Within RPBE//rev-vdW-DF2, the reaction SiH3N(CH3)2* → N(CH3)2* + SiH3* on Ru/Si-terminated CsCl-type RuSi(110) precovered with 7.2 Cl per nm² (surface cell area 0.97 nm²) (remark: the barrier may be too high, as the path starts above the reactants' lowest state; the layer rearranges into a higher form than its reference, and a lower one may exist; only an estimate, as no saddle converged) is found to have an energy of the transition state relative to the gas-phase reactant of 3.85 eV and an energy of the transition state less that on the clean surface, both relative to the gas of 3.62 eV. The recoil ejection of SiHO from the surface of 2×1-reconstructed Si0.5Ge0.5(100) with one H on each dimer atom, modified by adding O at 1.6 per nm² (SiHO (bridging ligands included) given a 10.34 eV kick normal to and out of the surface, 2 Si-Ge and 1 O-Si bonds to the surface, Si lying 1.36 Å below the top atom, 1.22 nm² lateral cell, 0 K, one MD run) was studied in r2SCAN molecular dynamics, where its magnetic moment within the SiHO's atomic spheres (at 8.19 fs) equals 0.00 μB, its magnetic moment within the SiHO's atomic spheres (at 17.11 fs) equals 0.00 μB, its magnetic moment within the SiHO's atomic spheres (at 29.11 fs) equals 0.00 μB, its magnetic moment within the SiHO's atomic spheres (at 42.61 fs) equals 0.05 μB, its magnetic moment within the SiHO's atomic spheres (at 57.61 fs) equals 0.14 μB and its magnetic moment within the SiHO's atomic spheres (at 74.11 fs) equals 0.32 μB. Within r2SCAN meta-GGA, O vacancy with added S near the amorphous SiO2/amorphous InGaZnO4 interface (a-InGaZnO4 side of interface 1, d = 3.3 Å) (remark: one site in one model; shallow levels aren't counted; the passivant doesn't stay bonded at the defect; includes a wider rearrangement of the stack; a more oxidized form may be more stable) is found to have a stable charge across the gap of amorphous InGaZnO4 of 6 e. Within r2SCAN with semicore states, a Zn atom (bonded to 5 O at 1.96 to 2.32 Å) in In-Ga-Zn oxide (amorphous, 2:1:1 metal atomic ratio) (no defects, quench #8) (remark: such values missed their lab check; a learned potential made the glass) is found to have a quadrupole coupling C_Q of ⁶⁷Zn of 31.3 MHz. gaseous SnCl2 (name: tin dichloride) was studied in binary-encounter-Bethe (BEB) theory on G0W0 levels//ωB97X-D3(BJ) (remark: not checked against measurements), where its total electron-impact ionization cross section at 12 eV equals 0.422 Å², its total electron-impact ionization cross section at 15 eV equals 2.35 Å², its total electron-impact ionization cross section at 20 eV equals 5.32 Å², its total electron-impact ionization cross section at 30 eV equals 8.86 Å², its total electron-impact ionization cross section at 50 eV equals 11.2 Å² and its total electron-impact ionization cross section at 70 eV equals 11.3 Å². Within rev-vdW-DF2, the conversion of one adsorbed Si2H6 to 2 adsorbed SiH3 species on the molybdenum (321) surface precovered by N(CH3)2 at an areal density of 3.6 per nm² (surface cell area 1.11 nm²) (remark: not checked against measurements; an adsorbed state may be short-lived; only a state on top of the layer, and a chemisorbed one may have been missed; it may split as it lands) is found to have a reaction energy (each species adsorbed separately) of -3.11 eV. An O atom (bonded to 1 In, 1 Ga and 2 Zn at 1.94 to 2.19 Å) in In-Ga-Zn oxide (amorphous, 1:3:2 metal atomic ratio) (no defects, quench #6) was studied in r2SCAN with semicore states (remark: such values missed their lab check; a learned potential made the glass), where its quadrupole coupling C_Q of ¹⁷O equals 1.71 MHz. Within rev-vdW-DF2, the band of the B-B stretch of BH2 bonded to B (mixed with the skeletal bend at Si bonded to B and three Si; one mode per cell) at the reacting site after the step Si-H* + B2H6 → Si-B2H5* + H2 on H/Si(100)-(2×1) at 1 ML coverage (one H on each dimerized Si) (cell area 1.2 nm²) (remark: not checked against measurements; the product may have lower forms) is found to have an infrared intensity (per cell, field normal to the surface) of 0.5 km/mol. W incorporated on the In sublattice complexed with Li incorporated on the Zn sublattice in GaInO4Zn in P2/m (Ga and Zn ordered in rows, charge 0, spin 1, on the In site with 6 O at a mean 2.19 Å, about C1 symmetry, nucleus: W with 6 O at 1.98 to 2.13 Å, part of the defect and with the most spin) was studied in HSE06 hybrid DFT (remark: transition-metal guests' couplings missed their lab check; sensitive to the k-mesh; much of the isotropic part may be the PAW potential's error; the PAW potential made test molecules' isotropic parts too large; rough, as it's sensitive to the k-mesh; the orbital term is left out, and may be large; the isotropic part lacks core polarization; in a test radical the isotropic part was over 25% off the all-electron value), where its principal ¹⁸³W hyperfine value (smallest in size) equals -73.2 MHz, its principal ¹⁸³W hyperfine value (middle in size) equals -121 MHz and its principal ¹⁸³W hyperfine value (largest in size) equals -124 MHz. a capacitor stack at 0 V (film: wurtzite AlN (0001), both electrodes: Ru (0001)) (8 cation planes thick, hcp Ru strained to fit the film, abrupt single-domain model, with 1 N added for each outermost cation at its top interface, polarized toward the top interface, planes counted from the interface that the polarization points away from) was studied in r2SCAN+rVV10 (remark: not checked against measurements), where its out-of-plane polar cation-anion offset in cation plane 7 equals 0.59 Å and its out-of-plane polar cation-anion offset in cation plane 8 equals 0.59 Å. Within PBEsol on r2SCAN geometries, Zr diffusion via vacancies in Al3Ni2 in P-3m1 (replacing nickel, with a nickel-site vacancy as its partner) (remark: not checked against measurements; a lower resting form in this method isn't counted; the host rearranges differently round the pair and the lone vacancy; in the lowest pair an atom of Al has filled the Ni vacancy and left its own site empty) is found to have a solute-vacancy binding energy (positive if they attract) of 0.36 eV. Within r2SCAN meta-GGA, Zn incorporated on the Ga sublattice complexed with B incorporated on the Ga sublattice in ZB AsGa (charge -1, atom: As with 1 B at 2.15 Å, 1 Zn at 2.47 Å and 2 Ga at 2.47 Å, 2.1 Å from the defect) is found to have a Bader charge of As (ground state) of -0.54 e and a change in the Bader charge of As (from the perfect crystal) of 0.13 e. A Ga atom (bonded to 4 O; 3.10 Å from the defect) at interstitial H (charge -1; as H on metal; nearest metals Zn at 1.7 Å, Zn at 1.7 Å, Ga at 2.5 Å, Ga at 3.1 Å and Ga at 3.3 Å) in a-GaZnO (Ga:Zn = 2:1) was studied in r2SCAN meta-GGA (remark: such values missed their lab check; a learned potential made the glass; usually not the lowest form at this charge; includes a lasting rearrangement of the glass), where its quadrupole coupling C_Q of ⁷¹Ga equals -17.2 MHz and its field-gradient asymmetry η equals 0.50. a single adatom of Ta at a step of type A (square microfacet) on Al(111) was studied in RPBE (remark: the same calculation in r2SCAN+rVV10 missed its lab check on barriers; the adatom is metastable, as it's lower once it enters or rearranges the surface; it may sink or react before it hops), where its hopping barrier on the upper terrace equals 0.135 eV, its hopping barrier along the step's foot equals 0.439 eV, its barrier for descending the step by exchange, from its upper edge equals 0.046 eV and its Ehrlich-Schwoebel barrier by exchange (descent saddle less terrace saddle) equals -0.374 eV. A Ga atom (bonded to 5 O; 3.84 Å from the defect) at an O vacancy holding one H (charge +1; as H on metal; the missing O was bonded to 3 Ga; nearest metals Ga at 1.9 Å, Ga at 2.0 Å, Ga at 2.1 Å, Ga at 3.0 Å and Ga at 3.5 Å) in a-GaZnO (Ga:Zn = 5:1) was studied in HSE06 on r2SCAN geometries (remark: such values missed their lab check; a learned potential made the glass), where its quadrupole coupling C_Q of ⁷¹Ga equals -21.1 MHz. Cr incorporated on the Ga sublattice in α-GaN (neutral defect with 3 unpaired electrons, concentration 1 × 10²⁰ cm⁻³, T = 300 K, RTA) was studied in HSE06 (partly with r2SCAN force constants) + T-matrix and Boltzmann transport (remark: the same calculation in r2SCAN missed its lab check; leaves out scattering by the defect's spin or reorientation; from a small supercell, whose images affect the defect strongly; the force constants are rough), where its phonon frequency (below which 50% of the heat is carried) equals 3.2 THz and its phonon mean free path (below which 50% of the heat is carried) equals 180 nm. Within r2SCAN+rVV10, an O atom (bonded to Mo, and to Si of the surface) of intact adsorbed MoOCl4 on bare CoSi2(111), ending in a Si-Co-Si trilayer (coverage 0.91 per nm²) (remark: partly dissociated, with a bond stretched by over 18%; at best metastable, as a reacted form is lower) is found to have a bond length O-Mo of 1.90 Å, a bond length O-Si (to the surface) of 1.66 Å and a height above the adsorbate-free surface's top heavy atom of 1.6 Å. P on Cu's site in amorphous Cu50Zr50 (mean over sites) was studied in r2SCAN meta-GGA (remark: not checked against measurements; a learned potential made the glass; only 1 site gave a value; sites were chosen for an easy hop of the host's atom), where its binding energy to a neighbouring Cu vacancy (positive if they attract) equals -0.07 eV and its barrier to hop into a neighbouring Cu vacancy equals 0.46 eV. Within HSE06 on r2SCAN geometries, Sn-substituted InN (P63mc, In-site dopant fraction 2.78%, dopant density 8.9×10²⁰ cm⁻³) (neutral dopants in a periodic supercell, undoped r2SCAN lattice parameters, without SOC) (remark: not checked against measurements) is found to have a Fermi level above the conduction band edge (undoped host with as many electrons in rigid bands) of 1.563 eV and a density of states at the Fermi level (undoped host with as many electrons in rigid bands) of 1.5e+21 per eV per cm³. O vacancy with added Cl near the amorphous HfO2/amorphous Al2O3 interface (a-Al2O3 side of interface 1, d = 0.1 Å) was studied in HISS (remark: one site in one model; shallow levels aren't counted; the passivant doesn't stay bonded at the defect; includes a wider rearrangement of the stack; its depth differs with its charge), where its stable charge with the Fermi level at the VBM of amorphous HfO2 equals 3 e and its stable charge with the Fermi level at the CBM of amorphous HfO2 equals 1 e. A Cl atom (bonded to 2 Al; accepting an H bond from O) of intact adsorbed Al2Cl6 on hydroxylated α-Al2O3(0001), with 15.3 bridging OH per nm² (coverage 0.73 per nm²) was studied in PBEsol ΔSCF on r2SCAN+rVV10 geometries (remark: its lab check passed, but had no case like this; partly dissociated, with a bond stretched by over 18%), where its core-level Cl 2p3/2 binding energy (from the vacuum level of the adsorbate-free surface, calibrated to one measured line) equals 203.20 eV. Al incorporated on the Ge sublattice complexed with Al incorporated on the Ge sublattice in α-quartz GeO2 (ground-state configuration in each charge state) was studied in HSE06 hybrid DFT (remark: the supercell may bias an open shell's anisotropy; not checked against measurements), where its slope of the formation energy with tensile biaxial strain in the (001) plane (charge -1, Fermi level at the valence band top) equals -57 meV/%, its slope of the formation energy with tensile strain under uniaxial stress along [100] (charge -1, Fermi level at the valence band top, minimum over orientations) equals -29 meV/% and its slope of the formation energy with tensile strain under uniaxial stress along [100] (charge -1, Fermi level at the valence band top, maximum over orientations) equals -16 meV/%. Within ωB97M-V/SMD//B3LYP-D4, the Si-N bond-breaking reaction in wet etching of silicon nitride by aqueous F⁻ (cluster model Si(OH)3-NHSiH3) (6 additional explicit water molecules, 1 M etchant, associative mechanism) (remark: this method missed its lab check) is found to have a Gibbs energy of the product complex relative to the separated reactants (25 °C) of -12.8 kJ/mol. Within r2SCAN meta-GGA, cubic BN (F-43m) with Se on 3.12% of the N sites (2.7×10²¹ cm⁻³) (periodic array of neutral dopants, at the undoped r2SCAN lattice, no spin-orbit coupling) (remark: not checked against measurements) is found to have a band velocity relative to the undoped band's (corrected for the array's band folding, at the Fermi surface) of 0.98, a spectral weight kept by the unfolded band (at the Fermi surface) of 85 %, a share of the band on Se (at the Fermi surface) of 6.2 % and a share of the band on the replaced atom before doping (at the Fermi surface) of 1.2 %. Pd incorporated on the Al sublattice in 2H-AlN (charge +1, spin 1, about C3v symmetry, nucleus: Al with 4 N at 1.87 to 1.89 Å, 3.18 Å from the atom with the most spin, mean of 6 alike) was studied in PBEsol on HSE06 geometries, where its quadrupole coupling eQVzz/h of ²⁷Al equals -2.52 MHz and its net spin on the atom (in its Voronoi cell) equals 0.012 electrons. Within DD-r2SCAN, Mg on Hf's site next to a vacancy of O in HfZrO4 in Pc (an ordered alloy, in its lowest form at each charge) (remark: the supercell may bias an open shell's anisotropy; a doubtful electronic state; not checked against measurements) is found to have a lowest principal value of the elastic dipole (positive if it expands the crystal) (charge -1, Fermi level at the valence band top) of -3.8 eV, a middle principal value of the elastic dipole (positive if it expands the crystal) (charge -1, Fermi level at the valence band top) of 2.2 eV and a highest principal value of the elastic dipole (positive if it expands the crystal) (charge -1, Fermi level at the valence band top) of 4.4 eV. interstitial O diffusion along the (110) twin boundary in MnP-type NiSi was studied in DFT (PBEsol) (remark: not checked against measurements; some host atoms leave their sites in the lowest form), where its segregation energy from the same defect in bulk NiSi (negative if bound) equals -0.68 eV. Within rev-vdW-DF2, the Si/Ti-terminated (131) surface of C54-structured TiSi2 containing one Ru-on-Si point defect at a depth of 4.6 Å (a < b < c setting) (remark: this method missed its lab check on pure metals) is found to have a substitution energy (Ru taken from solid Ru, Si returned to solid Si) of 1.41 eV. substitutional Ga at a site 4.5 Å below the Ti(0001) surface was studied in rev-vdW-DF2 (remark: magnetic, but relaxed without spin), where its height of Ga above the clean surface's top atoms equals -4.50 Å, its displacement of Ga from the lattice site equals 0.02 Å, its distance from Ga to the nearest Ti equals 2.80 Å, its Bader charge of Ga equals -1.43 e and its largest displacement of a host atom equals 0.19 Å. P bound to the N vacancy in NTa in P-62m was studied in RPBE on rescaled r2SCAN geometries (remark: not checked against measurements; the small cell strains the interstitial, raising its energy), where its log10 of the vacancies per host atom needed to trap half of the P (100 °C) equals -50.1, its log10 of the vacancies per host atom needed to trap half of the P (400 °C) equals -27.6 and its log10 of the vacancies per host atom needed to trap half of the P (800 °C) equals -17.2. Se incorporated on the O sublattice in monoclinic HfO2 in P21/c (charge +3, spin 1/2, on the O site with 3 Hf at a mean 2.08 Å, about C1 symmetry, nucleus: Hf with 6 O at 2.00 to 2.30 Å and 1 Se at 2.55 Å, 2.55 Å from the atom with the most spin) was studied in r2SCAN on HSE06 geometries (remark: this charge is never the stable one), where its net spin on the atom (in its Voronoi cell) equals 0.001 electrons. Within transition-state theory with Eckart tunneling on ωB97M-V//ωB97X-D3(BJ), gas-phase ligand exchange between GeCl4 and SiF4 to form GeCl3F and SiClF3 (remark: not checked against measurements) is found to have a log10 of the rate constant in cm³ molecule⁻¹ s⁻¹ (100 °C, high-pressure limit) of -37.3, a log10 of the rate constant in cm³ molecule⁻¹ s⁻¹ (200 °C, high-pressure limit) of -32.3, a log10 of the rate constant in cm³ molecule⁻¹ s⁻¹ (300 °C, high-pressure limit) of -29.1 and a log10 of the rate constant in cm³ molecule⁻¹ s⁻¹ (400 °C, high-pressure limit) of -26.8.